Simulation summary

formula  system  method  remark  energy of the transition state with respect to the neutral dangling bond plus free H₂S [eV]
threefold-coordinated Si with two O and one Si neighbours and an unpaired dangling bond, near the SiO₂/Si(110) interface  1.4 Å into the amorphous SiO2 from interface 1, total charge 0, reaction: among the atoms of Si• + H2S, a step that breaks S-H and forms Si-H  HSE06 hybrid DFT  one path at one site in one model; a more direct path may be much lower; not checked against measurements  1.01